Sr2Pd3Ge (space group R-3m), (0001) surface, ending in Ge over Sr
functional: r2SCAN
workfunction: 2.60 eV

Sr3AlSb3 (space group Cmce), self-trapped hole
functional: r2SCAN+rVV10
remark: no self-trapped carrier was found
polaron self-trapping energy: 0.00 eV

trigonal LiNbO3, chlorine-for-oxygen substitution
functional: r2SCAN with HSE06 band edges
remark: further charges may be stable
zero-phonon line energy E_ZPL for capture of a hole by the defect with charge 0: 4.31 eV
lattice relaxation energy for hole capture by the 0 charge state: 0.74 eV
average phonon energy for hole capture in charge state 0: 83 meV
Huang–Rhys factor S (lower bound, hole capture, q = 0): 8.9
classical hole capture barrier from the configuration coordinate diagram (initial charge 0): 4.31 eV
emission maximum assuming radiative hole capture by a center of charge 0: 3.57 eV

GaSi3C3N (10-1) surface (space group #6), top layer C, then Si, from the bulk band edges
functional: HSE06
ionization energy: 6.81 eV

tetragonal perovskite BaTiO3, zirconium-for-barium substitution
functional: HSE06
remark: further charges may be stable; By its imaginary polar vibration the perfect crystal would distort at 0 K, and these numbers are for the undistorted form
(2+/+) defect level above the top of the valence band: 3.26 eV
(2+/+) defect level below the bottom of the conduction band: 0.09 eV

BaMn2O3 (space group Immm), (001) surface, ending in BaO over Mn, from the bulk band edges
functional: r2SCAN+U
electron affinity: 0.51 eV

CrB-type YCo (010) surface, top layer Y, then Co
functional: r2SCAN
outward relaxation of surface Y atoms relative to the slab center: 0.01 Å

Sc(TeO3)F (space group #52), hydrogen at an interstitial site
functional: HSE06
(+/0) defect level above the top of the valence band: 3.34 eV
(+/0) defect level below the bottom of the conduction band: 1.25 eV
(0/-) defect level above the top of the valence band: 3.39 eV
(0/-) defect level below the bottom of the conduction band: 1.20 eV